Compound & Symmetry & System & Functional & Remark & Result \\
\hline
CdMgSe$_2$ & R3m & - & AM05 & - & computed smallest direct gap 1.315 eV \\
hexagonal titanium diboride & - & (10$\bar{1}$0)-plane biaxial strain: +1.2% & PBEsol & - & lowest optical phonon at the zone centre (negative if imaginary) 501.5 cm⁻¹ \\
MnAgZnIn & P4mm & - & HSE06 & - & formation energy -0.02 eV per atom \\
AgBaGaSn$_2$ & I4mm & - & r2SCAN+SOC & - & formation energy -0.46 eV per atom \\
methane & I$\bar{4}$3m & external pressure of 2 GPa & r2SCAN+D3(BJ) & - & lowest optical phonon at the zone centre (negative if imaginary) 269.4 cm⁻¹ \\
FrScTe$_2$ & P6$_3$/mmc & - & SG4 & - & elastic Debye temperature 172.8 K \\
Co$_2$CuNi$_3$ & P4/mmm & - & HSE06 & - & volume 11.3 Å³ per atom \\
N$_2$OTiZr & Fmm2 & - & HISS & doubtful: it includes the strain energy of another functional's geometry & energy of mixing from Zr2N2O and Ti2N2O in the I4/mmm structure 35.17 meV/atom \\
AlCoNi$_2$ & R$\bar{3}$m & constrained to the CoNi$_2$Cu lattice & PET-OMat-S (machine-learned potential) & - & lowest optical phonon at the zone centre (negative if imaginary) 100.4 cm⁻¹ \\
GaNb$_5$ & P2/m & uniaxial strain ∥ [100]: +1.5% & HISS & - & density of states within about 0.2 eV of the Fermi level 0.728 states/eV per atom \\
BaO$_4$Sr & Pmmn & 2/2 SL & r2SCAN & - & volume 16.8 Å³ per atom \\
CGe$_4$Si$_3$ & P3m1 & - & PET-OMAD-S (machine-learned potential) & - & volume 18.8 Å³ per atom \\